Calculated properties

[r²SCAN] Zr₂Mn₂Rh₆Ga₃Sn (space group R3m): D_calc = 9.55 g/cm³, cohesive energy per atom = 5.15 eV atom⁻¹, density of states at the Fermi level = 0.404 per eV per atom
[r²SCAN] MnCu3AlB (space group Aem2): D_calc = 6.32 g/cm³, formation energy ΔE_cp relative to the most competing phases = 404 meV/atom, cohesive energy per atom = 4.00 eV atom⁻¹, density of states at the Fermi level = 0.36 per eV per atom
[GGA-PBEsol] YFe₄Si₂ (space group Pnnm): D_calc = 6.70 g/cm³, formation energy ΔE_cp relative to the most competing phases = 6 meV/atom, density of states at the Fermi level = 0.77 per eV per atom
[r2SCAN+rVV10] AlAsO4 (space group P-62c): D_calc = 3.18 g/cm³, formation energy ΔE_cp relative to the most competing phases = 149 meV/atom, cohesive energy per atom = 5.12 eV atom⁻¹ [experiment: AlAsO4 (alarsite, P3121): density = 3.32 g/cm³]
[r²SCAN] YIn₃N₄ (space group Pmn2₁): D_calc = 6.27 g/cm³, formation energy ΔE_cp relative to the most competing phases = 67 meV/atom, cohesive energy per atom = 4.31 eV atom⁻¹
[r2SCAN+rVV10] ZnNi₃S₄ (space group C2): D_calc = 4.50 g/cm³, formation energy ΔE_cp relative to the most competing phases = 107 meV/atom, cohesive energy per atom = 4.11 eV atom⁻¹
[r²SCAN] LiVMo₂N₄ (space group Pnnm): D_calc = 6.81 g/cm³, formation energy ΔE_cp relative to the most competing phases = -17 meV/atom, cohesive energy per atom = 5.53 eV atom⁻¹
[r²SCAN] LiGd₂HI₄ (space group Pmma): D_calc = 6.03 g/cm³, formation energy ΔE_cp relative to the most competing phases = 100 meV/atom, cohesive energy per atom = 3.38 eV atom⁻¹
[r2SCAN+rVV10] SbICl2 (space group P-1): D_calc = 3.81 g/cm³, formation energy ΔE_cp relative to the most competing phases = 34 meV/atom, cohesive energy per atom = 2.54 eV atom⁻¹
[r²SCAN] VRhGa₂ (space group P3̄m1): D_calc = 8.27 g/cm³, formation energy ΔE_cp relative to the most competing phases = 158 meV/atom, cohesive energy per atom = 4.31 eV atom⁻¹, density of states at the Fermi level = 0.49 per eV per atom
[GGA-PBEsol] Sc3TiW6Si8 (space group P21): D_calc = 9.24 g/cm³, formation energy ΔE_cp relative to the most competing phases = 16 meV/atom, density of states at the Fermi level = 0.38 per eV per atom
[r²SCAN] Ag2PdAl (space group P21): D_calc = 9.12 g/cm³, formation energy ΔE_cp relative to the most competing phases = 26 meV/atom, cohesive energy per atom = 3.79 eV atom⁻¹
[r²SCAN] FeIn2Te4 (space group Pmn21): D_calc = 5.45 g/cm³, formation energy ΔE_cp relative to the most competing phases = 63 meV/atom, cohesive energy per atom = 2.95 eV atom⁻¹
[r²SCAN] TiFeGe (space group Pnma): D_calc = 6.83 g/cm³, formation energy ΔE_cp relative to the most competing phases = -46 meV/atom, cohesive energy per atom = 4.92 eV atom⁻¹, density of states at the Fermi level = 0.25 per eV per atom
[r2SCAN+rVV10] La₄CuP₄O (space group P2/m): D_calc = 5.40 g/cm³, formation energy ΔE_cp relative to the most competing phases = 151 meV/atom, cohesive energy per atom = 5.56 eV atom⁻¹, density of states at the Fermi level = 0.16 per eV per atom
[r2SCAN+rVV10] Hf₂MoO₇ (space group P2₁/m): D_calc = 6.11 g/cm³, formation energy ΔE_cp relative to the most competing phases = 128 meV/atom, cohesive energy per atom = 6.96 eV atom⁻¹